First-principles data

Crystal	Case	Method	Remark	Result
the reactant complex of the gas-phase ligand exchange Ru(Me-amd)2(CO)2 + AlH3 → RuH(Me-amd)(CO)2 + AlH2(Me-amd)	singlet; Me-amd: N,N'-dimethylacetamidinate	ωB97X-D3(BJ)	-	r_Ru–N (bond cleaved in the reaction) 2.10 angstrom; Ru-N Mayer bond order (bond broken by the reaction) 0.83; r_Al–H (bond cleaved in the reaction) 1.60 angstrom; Al-H Mayer bond order (bond broken by the reaction) 0.93; distance between the Ru and H atoms that become bonded in the reaction 3.85 angstrom; MBO of the Ru–H bond that forms in the reaction 0.00
gas-phase protolysis Ru(CH3)Cp(CO)2 + N2H4 → Ru(NH2NH)Cp(CO)2 + CH4	-	ωB97X-D3(BJ)	-	length of the newly formed Ru–N bond in the first product 2.06 angstrom; MBO(Ru–N) for the new bond in the first product 0.96; Hirshfeld charge of Ru in the first product 0.36 e; length of the newly formed H–C bond in the second product 1.10 angstrom; Mayer bond order between the newly bonded H and C atoms in the second product 1.00
product complex of the gas-phase ligand exchange Ru(Me-amd)2(CO)2 + SiH2Cl2 → Ru(Me-amd)Cl(CO)2 + SiH2ClN(C(CH3)(NCH3))(CH3)	singlet; Me-amd: N,N'-dimethylacetamidinate	ωB97X-D3(BJ)	-	r_Ru–N (bond cleaved in the reaction) 2.19 angstrom; Ru-N Mayer bond order (bond broken by the reaction) 0.36; r_Si–Cl (bond cleaved in the reaction) 2.57 angstrom; Si-Cl Mayer bond order (bond broken by the reaction) 0.41; distance between the Ru and Cl atoms that become bonded in the reaction 2.41 angstrom; MBO of the Ru–Cl bond that forms in the reaction 0.70
gas-phase ligand exchange Ru(C2H5)Cp(CO)2 + SiH3N(CH3)2 → Ru(N(CH3)2)Cp(CO)2 + SiH3CH2CH3	-	ωB97X-D3(BJ)	-	length of the newly formed Ru–N bond in the first product 2.07 angstrom; MBO(Ru–N) for the new bond in the first product 0.82; Hirshfeld charge of Ru in the first product 0.38 e; length of the newly formed Si–C bond in the second product 1.87 angstrom; Mayer bond order between the newly bonded Si and C atoms in the second product 1.06; Hirshfeld charge at the Si center of the second product 0.30 e
transition state of the gas-phase reaction Ru(cyclo[CHCHCHCHN])(EtCp) + Si(NH2)4 → Ru(EtCp)(NH2) + Si(NH2)3(cyclo[NCHCHCHCH])	singlet path, step 1 of 2; second reactant: a molecular model of an amino group; surface modeled: silicon nitride	ωB97X-D3(BJ)	-	r_Ru–N (bond cleaved in the reaction) 2.80 angstrom; Ru-N Mayer bond order (bond broken by the reaction) 0.10; r_Si–N (bond cleaved in the reaction) 1.75 angstrom; Si-N Mayer bond order (bond broken by the reaction) 1.04; distance between the Ru and N atoms that become bonded in the reaction 2.59 angstrom; MBO of the Ru–N bond that forms in the reaction 0.18
gaseous Ru(NMe2)3	name: tris(dimethylamido)ruthenium	ωB97X-D3(BJ)	-	r(Ru-N) (center to ligand) 1.867 angstrom; angle N-Ru-N 120 °
the product complex of the gas-phase ligand exchange Ru(Me-amd)2(CO)2 + BH3 → RuH(Me-amd)(CO)2 + BH2N(C(CH3)(NCH3))(CH3)	singlet; Me-amd: N,N'-dimethylacetamidinate	ωB97X-D3(BJ)	-	r_Ru–N (bond cleaved in the reaction) 2.13 angstrom; Ru-N Mayer bond order (bond broken by the reaction) 0.36; r_B–H (bond cleaved in the reaction) 4.10 angstrom; B-H Mayer bond order (bond broken by the reaction) 0.02; distance between the Ru and H atoms that become bonded in the reaction 1.60 angstrom; MBO of the Ru–H bond that forms in the reaction 0.91
gas-phase reaction RuF5 + N2H4 → Ru(NH2NH)F4 + HF	-	ωB97X-D3(BJ)	spin-contaminated	length of the newly formed Ru–N bond in the first product 1.84 angstrom; MBO(Ru–N) for the new bond in the first product 1.13; Hirshfeld charge of Ru in the first product 0.79 e